Calculated properties

With r2SCAN+D3(BJ), we obtain for Nb_V in W₃V₂N₅ [P6̄m2] (1 in 8) (remark: doubtful: the cells may differ in a second way, such as a distortion that only some of them made, so their differences needn't come from the stated change) a substitution energy of 0.21 eV.

With GGA-PBEsol, we obtain for Ge_In (site 2 of 2) in Ga₂In₄P₃Sb₃ [P1] (1 in 8) (remark: doubtful) a substitution energy of 0.82 eV.

With optB88-vdW, we obtain for Ge_Al (site 2 of 2) in Al₂GaInP₄ [I4̄] (1 in 10) (remark: doubtful: it includes the strain energy of another functional's geometry) a substitution energy of 2.39 eV.

With MACE-MPA-0 (machine-learned potential), we obtain for Sn_In in In₂Zr₉Sc [P4/mmm] (1 in 4) a substitution energy of -0.50 eV.

Calculations on N_O (site 1 of 4) in Ru₃Ba₄O₁₀ [Cmce] (1 in 20) with MACE-MPA-0 (machine-learned potential) yield a substitution energy of 2.27 eV.

With GGA-PBEsol, we obtain for Mg_Si in α-diplatinum silicide (1 in 8) a substitution energy of 0.85 eV.

With GGA-PBEsol, we obtain for Sn_Si (site 1 of 2) in Al₆PtLa₂Si₄ [R3̄m] (1 in 16) a substitution energy of 0.54 eV.

With MS-PBEl, we obtain for Zn_Ga in GaY₂Si₂ [P4/mbm] (1 in 6) (remark: doubtful: it includes the strain energy of another functional's geometry) a substitution energy of 0.10 eV.

With BEEF-vdW, we obtain for Sr_La (15-fold site) in CuLa₃ [Pnma] (1 in 24) (remark: doubtful: it includes the strain energy of another functional's geometry) a substitution energy of 0.32 eV.

With r2SCAN+D3(BJ), we obtain for Pt substituting for Ta (site 1 of 2) in 6R-TaS2 [R3m] (1 in 8) a substitution energy of 3.18 eV.

With GGA-PBEsol, we obtain for Ca_Y (next to 1 Sn, 6 Y and 7 Zn) in SnZn₃Y₄ [R3̄m] (1 in 16) a substitution energy of 0.31 eV.

With DFT-LDA, we obtain for Ti_Sr in tetragonal strontium hafnium oxide (1 in 8) (remark: doubtful: it includes the strain energy of another functional's geometry) a substitution energy of 4.69 eV.

With GGA-PBEsol, we obtain for Na_K in K₃B₆O₁₀Br [R3m] (1 in 6) a substitution energy of 0.45 eV.

With PET-OMat-S (machine-learned potential), we obtain for Sn_S in 1T-vanadium(IV) sulfide (1 in 18) (remark: doubtful: it includes the strain energy of another functional's geometry) a substitution energy of 1.26 eV.

With r2SCAN+rVV10, we obtain for Mn_Ni in NiMgO₂ [Pmmm] (1 in 8) a substitution energy of -1.37 eV.

Calculations on C_N (next to 1 Mg and 3 Sc) in SnSc₆MgN₈ [P4̄2m] (1 in 16) with r²SCAN yield a substitution energy of 4.42 eV.

With r2SCAN+D3(BJ), we obtain for Al substituting for In in CuAu-ordered CuInS2 [P-4m2] (1 in 8) a substitution energy of -1.23 eV.

With WC, we obtain for Nb substituting for Ti (next to 8 Ti and 4 Zn) in Ti4AuZn [P4/mmm] (1 in 16) (remark: doubtful: it includes the strain energy of another functional's geometry) a substitution energy of 0.42 eV.

With r²SCAN, we obtain for O_N (next to 1 Al and 3 Ga) in Al₂Ga₃InN₆ [P31m] (1 in 18) a substitution energy of -0.73 eV.

Calculations on Zr_Sc in TiSc₂B₆ [P3̄1m] (1 in 12) with GGA-PBEsol yield a substitution energy of -0.53 eV.

Calculations on Ag_Pt (next to 4 Au and 8 Pt) in InAuPt₆ [P4/mmm] (1 in 24) with GGA-PBEsol yield a substitution energy of 0.19 eV.

With r²SCAN, we obtain for Ir_Pd in PbPdTh [F4̄3m] (1 in 8) a substitution energy of 0.44 eV.

With r²SCAN, we obtain for Zn substituting for Cu in Rb2NaCuF6 [Fm-3m] (1 in 4) (remark: doubtful: two programs disagree under PBEsol) a substitution energy of -0.55 eV.

Calculations on Zn substituting for Cu in SrLaCuTe3 [Cmcm] (1 in 6) with GGA-PBEsol yield a substitution energy of 0.29 eV.